r2SCAN+rVV10 run on C54-type TiSi2(001), clean and reconstructed, after O adsorption at 11.5 nm⁻², 1.57 nm^2 surface supercell (remark: a rebuilt layer, which a real surface needn't reach; r2SCAN+rVV10's magnetism here may be an artefact) finished: number of broken back bonds in the cell = 47
r2SCAN+rVV10 run on initially bare ZrN(100), after replacing 9.5 N per nm² by 2 O each, 0.84 nm² cell (remark: a rebuilt layer, which a real surface needn't reach; the slab may be too thin) finished: number of broken back bonds in the cell = 5
r2SCAN+rVV10 run on HF-adsorbed fluorinated m-HfO2(-111) (rearranged, with surface F, 1.5 HF/nm²), 1.31 nm^2 surface supercell (remark: a rebuilt layer, which a real surface needn't reach) finished: number of broken back bonds in the cell = 5
r2SCAN+rVV10 run on Ge(111) with 1 ML on-top Cl (one per top Ge) and 2.4 O/nm² adsorbed, 1.25 nm^2 surface supercell (remark: a rebuilt layer, which a real surface needn't reach) finished: number of broken back bonds in the cell = 3
r2SCAN+rVV10 run on initially bare rutile-phase SnO2(110) with O replaced by F (2 F per O) at an areal density of 4.7 O nm⁻², 1.29 nm^2 surface supercell (remark: sensitive to the slab's thickness) finished: number of broken back bonds in the cell = 0
r2SCAN+rVV10 run on initially clean NiSi(010) (Pnma setting, b the shortest axis) after adsorption of 7.1 S/nm², 1.13 nm^2 surface supercell (remark: a rebuilt layer, which a real surface needn't reach; the starting surface has a lower form) finished: number of broken back bonds in the cell = 6
r2SCAN+rVV10 run on initially bare Rh(100), after adsorbing 20.9 H per nm², 1.15 nm² cell (remark: its electronic state is in doubt; r2SCAN+rVV10's magnetism here may be an artefact) finished: number of broken back bonds in the cell = 0
r2SCAN+rVV10 run on fluorinated α-Al2O3 (0001) surface with 15.3 bridging F/nm², after uptake of 4.4 HF/nm², 1.37 nm^2 surface supercell (remark: a rebuilt layer, which a real surface needn't reach) finished: number of broken back bonds in the cell = 11